First-principles data

According to DFT-PBEsol, tetragonal BaFe2PAs in I4mm (+3.6% uniaxial strain along [110], other dimensions held) has a DOS within ~0.2 eV of E_F of 0.563 states/eV per atom, an energy relative to the unstrained structure of 13.68 meV per atom and an axial stress under uniaxial loading (tensile positive) of 6.581 GPa.

At the DFT-PBEsol level, trigonal Si2GeSn in P3m1 (+0.5% uniaxial strain along [0001]) shows a DOS within ~0.2 eV of E_F of 0.099 states/eV per atom.

At the DFT-PBE level, hcp Zn shows a DOS within ~0.2 eV of E_F of 0.195 states/eV per atom and a ⟨v_F⟩ of 14.62 10⁵ m/s.

At the DFT-PBE level, L12 AgPt3 shows a DOS within ~0.2 eV of E_F of 0.940 states/eV per atom and a ⟨v_F⟩ of 4.188 10⁵ m/s.